{"formula": "Bi3Sb3S2Te7", "sg": "P1, #1", "case": "nanosheet, 2-layer", "xc": "HSE06+D3", "computed minimum direct band gap [eV]": 1.042}